## Zn2SnTiHf2N2 (Amm2, #38)
HSE06 results
remark: doubtful: the cell and its end members may not have kept one structure
ΔH_mix relative to HfTiZnN (Cmcm) and HfSnZnN (Cmcm): 281.7 meV/atom